Calculations on TaWS2Se2 (space group P-3m1) with rVV10 yield a mean density of states in a window of roughly ±0.4 eV centred on EF of 0.357 states/eV per atom, a Hill-averaged shear modulus GH of 30.08 GPa, an E_VRH of 76.20 GPa, a stiffness matrix element C11 of 180.5 GPa, a stiffness matrix element C12 of 52.64 GPa and a stiffness matrix element C13 of 10.63 GPa.